crystal  symmetry  functional  V/N [A^3/atom]
Mn3Co  P63/mmc  DFT (PBEsol)  10.1
Ba3Mg3In2Ga  P-62m  r2SCAN meta-GGA  32.7
rhombohedral CoCu  R-3m  r²SCAN+rVV10  11.0
hexagonal Ca5MgSe6  P-62m  PET-MAD-S 1.6 (machine-learned potential)  30.7